First-principles data

A defect pair of yttrium replacing aluminum and the nitrogen vacancy (Y(Al)–V(N)) in wurtzite AlN (space group P6_3mc, No. 186) (charge -1, spin 1, about Cs symmetry, nucleus: Al with 3 N at 1.90 to 1.95 Å, 2.91 Å from the atom with the most spin, mean of 2 alike) was studied in r²SCAN on HSE06 geometries (remark: the ground state is unsure; the isotropic part lacks core polarization), where its isotropic ²⁷Al hyperfine coupling a equals 152 MHz and its axial ²⁷Al hyperfine coupling b (A∥ = a + 2b) equals 9.23 MHz. Within transition-state theory on RPBE//r²SCAN+rVV10, the reaction H* + H* → H2(g) (recombinative desorption) at two bonded surface atoms (In-H and N-H) on otherwise adsorbate-free InN(10-10) surface (1.61 nm² surface cell) (remark: r2SCAN+rVV10 missed its lab check on barriers) is found to have a log10 of the rate constant of crossing the barrier in s⁻¹ (400 °C) of -3.4, a log10 of the rate constant of crossing the barrier in s⁻¹ (550 °C) of -0.3 and a log10 of the rate constant of crossing the barrier in s⁻¹ (700 °C) of 1.8. A C atom (bonded to H and 2 C, and to Rh of the surface; one of 5 alike) of intact adsorbed aniline on clean Rh(111) surface (surface coverage 1.01 nm⁻²) was studied in PBEsol ΔSCF on r²SCAN+rVV10 geometries (remark: not checked against measurements), where its core-level C 1s binding-energy shift (relative to C bonded to H and 2 C in gaseous aniline, a mean over 5 such atoms, after adding the adsorbate-free surface's work function) equals -0.29 eV. Barium replacing aluminum (Ba(Al)) in cubic AlSb (atoms exchanged with reservoirs of the pure elements) was studied in HSE (remark: not checked against measurements), where its formation energy with Fermi level in mid gap equals 1.06 eV, its most stable charge with Fermi level in mid gap equals -1 e, its formation energy with Fermi level at valence band top (charge 0) equals 1.26 eV and its formation energy with Fermi level at valence band top (charge -1) equals 1.94 eV. a short-circuited metal-insulator-metal stack (metal: Al(111), insulator: wurtzite Al0.67Sc0.33N(0001)) (8 cation planes thick, ordered alloy with zigzag chains of the rarer cation, fcc Al strained to fit the film, abrupt single-domain model, polarized from bottom to top, with one N vacancy in the layer of cation plane 7 from the bottom, one per 55 Å², neutral cell, planes counted from the interface that the polarization points away from) was studied in r²SCAN+rVV10 (remark: not checked against measurements; an electrode reconstructed), where its out-of-plane polar cation-anion offset in cation plane 1 equals 0.46 Å, its out-of-plane polar cation-anion offset in cation plane 2 equals 0.48 Å, its out-of-plane polar cation-anion offset in cation plane 3 equals 0.49 Å, its out-of-plane polar cation-anion offset in cation plane 4 equals 0.48 Å, its out-of-plane polar cation-anion offset in cation plane 5 equals 0.48 Å and its out-of-plane polar cation-anion offset in cation plane 6 equals 0.47 Å. Within LAK + Landauer transport, Si at the Σ3 (111)[1-10] symmetric tilt grain boundary (coherent twin) in fcc Al (substituting for Al, 2.89 solute atoms per nm²) (remark: the same calculation in r2SCAN missed its lab check on pure metals' clean boundaries; the solute hardly binds there; the solute's site lies off the boundary plane; may not be converged) is found to have a specific resistance added to the clean boundary's of 0.094 fΩ m², a specific resistance of 0.228 fΩ m², a mean electron reflection probability of 23.9 % and a Landauer conductance per area of 1.046 ×10¹⁵ S/m². gaseous Hf(OEt) (name: ethoxohafnium) was studied in binary-encounter-Bethe (BEB) theory on G0W0 levels//ωB97X-D3(BJ) (remark: not checked against measurements), where its peak total electron-impact ionization cross section equals 14.5 Å² and its electron energy at the peak of the ionization cross section equals 62 eV. the P21/c monoclinic phase of Hf0.5Zr0.5O2 with Ba dopants on 3.12% of cation sites and Ta co-dopants on 6.25% (no applied stress, one SQS realization with cell contents Zr15Hf14Ta2BaO64) was studied in DFT-LDA, where its mean static permittivity (at fixed strain) equals 19.5, its lowest principal static permittivity (at fixed strain) equals 15.7, its middle principal static permittivity (at fixed strain) equals 20.5 and its highest principal static permittivity (at fixed strain) equals 22.4. gaseous VEtCl3 (name: trichloro(ethyl)vanadium) was studied in CCSD(T)//ωB97X-D3(BJ) (remark: not checked against measurements; a large triples correction), where its vertical ionization energy equals 8.48 eV and its adiabatic ionization energy equals 8.30 eV. Within r²SCAN, Ge:Cd (Fd-3m, [Cd] = 6.8×10²⁰ cm⁻³, 1.56% of Ge sites) (periodic charge-neutral doping, pristine r2SCAN lattice constants, SOC not included, using the L-valley conduction band edge) (remark: not checked against measurements) is found to have a number of free holes per dopant of 2. the reaction TiCpCl3* → TiCpCl2* + Cl* on Al-terminated γ-TiAl(110) precovered with 17.5 Al per nm² (1.37 nm² cell) was studied in r²SCAN+rVV10//rev-vdW-DF2 (remark: the same calculation in rev-vdW-DF2 missed its lab check on clean surfaces' barriers; the energy of spin polarization is rev-vdW-DF2's; the slab's lower magnetic state isn't used; it binds differently on the clean surface; the clean surface's value is doubtful), where its energy of the transition state less that on the clean surface, both relative to the gas equals -0.50 eV. Within PBEsol on HSE06 geometries, a Ge dangling bond (backed by three Ge) (charge -1; 0.5 Å into the Ge from the interface; nearest its centre are Ge at 0.0 Å, Ge at 2.5 Å and Ge at 2.5 Å) in a stack of GeO2/Ge(110) interface (remark: atoms' shifts narrowly missed their lab check; one small model of the interface) is found to have an initial-state Ge 2p binding-energy shift caused by the defect (one atom 3.9 Å from the defect's centre, the lower in value of 2 sorts there) of -0.33 eV, an initial-state Ge 2p binding-energy shift caused by the defect (one atom 3.9 Å from the defect's centre, the higher in value of 2 sorts there) of -0.27 eV, an initial-state O 1s binding-energy shift caused by the defect (one atom 4.0 Å from the defect's centre) of -0.25 eV, an initial-state Ge 2p binding-energy shift caused by the defect (one atom 4.0 Å from the defect's centre) of -0.31 eV, an initial-state Ge 2p binding-energy shift caused by the defect (one atom 4.1 Å from the defect's centre) of -0.26 eV and an initial-state O 1s binding-energy shift caused by the defect (one atom 4.1 Å from the defect's centre) of -0.21 eV.